Calculated properties

CrCoB (Fmmm), neutral Co-on-Cr antisite, 36-atom cell by PBEsol → average outward displacement of the defect's nearest neighbors -0.005 angstrom, max. displacement of host atoms 0.053 angstrom
strontium bismuth arsenide SrBiAs (Cmcm), (001) facet, 10.8 Å thick film by HSE12 (remark: doubtful) → N(E) within ~0.2 eV of E_F 0.358 states/eV per atom
intermetallic Pt₃AgCu₂Al₂ (Pmmm), neutral Cu_Al center, 32-atom supercell, referenced to the pure elements by r2SCAN → energy of formation 1.33 eV
intermetallic Cu₄In₃Sn (Pmm2), Ga_In center (site 2 of 3), 1 out of 12 by r2SCAN+SOC (remark: doubtful: it includes the strain energy of another functional's geometry) → energy of substitution 0.13 eV
CrWCN(112̄0) surface (P3m1), 7.0 Å thick film by optB86b-vdW → N(E) within ~0.2 eV of E_F 0.477 states/eV per atom
intermetallic Ta₅W₄Al(110) surface (P4/mmm), 9.2 Å thick film by r2SCAN → specific surface energy 2.82 J/m²
YSc4Ir5 (P4/mmm) by PBEsol → elastic constant C44 80.24 GPa, Poisson's ratio ν_H in the Hill approximation 0.294, v_L (polycrystal) 4.830 km s⁻¹, transverse elastic wave velocity in the polycrystal 2.607 km s⁻¹, θ_D from the mean sound velocity 338.3 K
L12 Pt₃Ag (Pm3̄m), Ga_Pt center, Ga doping level: 8.33% by LDA → N(E) within ~0.4 eV of E_F 0.844 states/eV per atom
Sc3UCo6Ge2 (P3m1) by PBEsol+SOC → N(E) within ~0.4 eV of E_F 1.104 states/eV per atom, alloy formation enthalpy from the P63/mmc parent compounds U₂Co₃Ge and Sc₂Co₃Ge 20.08 meV per atom
manganese gold carbide Mn₂AuC (P6₃/mmc), neutral Nᵢ center, supercell of 32 atoms by PBEsol → N(E) within ~0.4 eV of E_F 0.646 states/eV per atom, electron spin polarization in an energy window around E_F -3.80 %, total spin magnetic moment of the cell 35.02 μ_B, largest single-site spin moment (m_max) 2.227 μ_B
Ag₂SiTe₃ (P2₁/c), neutral Siᵢ center, supercell of 24 atoms by HSE06 → theoretical widest gap in the density of states around E_F 0.492 eV, theoretical E_gap (HOMO-LUMO) 0.492 eV
Zn2Ga (I4/mmm), Cd substituting for Ga, 1 in 9 by r2SCAN+SOC → energy of substitution 0.17 eV
Ga₅SbAs₂Se₃ (Pmm2) by LDA (remark: doubtful: it includes the strain energy of another functional's geometry) → E_f -0.35 eV atom⁻¹
barium iron lead oxide Ba₃Fe₂PbO₉ (P3̄m1), neutral Pb_Fe center, supercell of 30 atoms by r2SCAN+rVV10 → N(E) within ~0.4 eV of E_F 0.070 states/eV per atom, electron spin polarization in an energy window around E_F 89.26 %, total spin magnetic moment of the cell 12 μ_B, largest single-site spin moment (m_max) 3.427 μ_B
hafnium zirconium carbide HfZr₄C₄ (I4/m), (100) facet, 11.1 Å thick film by PET-MAD-S 1.6 (machine-learned potential) → specific surface energy 2.44 J/m²
InGa₂PSb₂ (Cm) by PBEsol → E_f -0.13 eV atom⁻¹
TaPd (P4/nmm) by r2SCAN → N(E) within ~0.4 eV of E_F 0.565 states/eV per atom
Ba2InGa3Ge4 (P-4m2), Cd substituting for In, 1 in 4 by r2SCAN+rVV10 (remark: doubtful) → energy of substitution -0.15 eV
intermetallic NbCo₂Ni₂Ag (Imm2) by PET-OMat-S (machine-learned potential) → shear modulus (VRH average) 85.36 GPa, Young's modulus E in the Hill approximation 221.0 GPa, Γ-point frequency of the computational cell's topmost phonon branch 370.4 cm^-1, alloy formation enthalpy from the F4̄3m parent compounds NbCo₄Ag and NbNi₄Ag 18.52 meV per atom, Poisson's ratio ν_H in the Hill approximation 0.294, v_L (polycrystal) 5.573 km s⁻¹
InPd4Sb3 (Imm2) by PBEsol → θ_D from the mean sound velocity 227.0 K
cesium lithium magnesium sulfide CsLiMgS₂ (I4̄m2), (100) facet, 4.2 Å thick film by HSE06 → EA 1.41 eV
cadmium mercury zinc selenide Cd₂HgZn₃Se₆ (P3m1), Sb_Cd center (site 2 of 2), Sb doping level: 25% by r2SCAN+D3(BJ) (remark: doubtful) → total spin magnetic moment of the cell 0.494 μ_B, largest single-site spin moment (m_max) 0.099 μ_B
MnPdAl2 (P4/mmm), (110) surface, 4.0 Å film by PBEsol → vacuum work function 4.64 eV
Zr3Zn4In2 (C2/m), (010) surface, 8.8 Å film by vdW-DF-C09 → N(E) within ~0.2 eV of E_F 0.791 states/eV per atom
zirconium platinum silicide ZrPt₂Si₂ (P4/nmm), (100) facet, 3.9 Å thick film by r2SCAN+SOC (remark: doubtful: it includes the strain energy of another functional's geometry) → specific surface energy 1.60 J/m²
intermetallic Hf₂MnIr (P4/mmm), Ni_Ir center, 1 out of 8 by N12 (remark: doubtful: it includes the strain energy of another functional's geometry) → energy of substitution 0.98 eV
indium zirconium iodide In₂ZrI₆ (R3̄), 2D form, layer count 4 by r2SCAN+rVV10 → average nearest-neighbour interatomic distance 2.980 angstrom, thickness between the outermost atoms 22.52 angstrom, average spacing between neighboring layers 6.399 angstrom
francium sodium thallium fluoride Fr₂NaTlF₆ (Fm3̄m), neutral Va_Tl center, supercell of 40 atoms by r2SCAN+D4 (remark: doubtful: the cell's symmetry or starting geometry may have kept it from a lower structure) → theoretical E_gap (HOMO-LUMO) 0.000 eV
intermetallic Co₄Pt₅Ni₄ (I4/m) by PET-OMat-S (machine-learned potential) → shear modulus (VRH average) 84.37 GPa, Young's modulus E in the Hill approximation 220.6 GPa, elastic constant C11 272.8 GPa, elastic constant C12 145.5 GPa, elastic constant C13 154.4 GPa, elastic constant C33 260.3 GPa
Ni2VPO7 (Cm), Au substituting for Ni, 1 in 6 by HSE06 → energy of substitution 4.32 eV
zirconium nickel silicide Zr₂NiSi₂ (C2/m), (010) facet, 3.9 Å thick film by PBEsol → N(E) within ~0.2 eV of E_F 0.808 states/eV per atom
chalcopyrite CuBSe₂, Na_Cu center, 1 out of 8 by HSE06 (remark: doubtful: it includes the strain energy of another functional's geometry) → energy of substitution -0.34 eV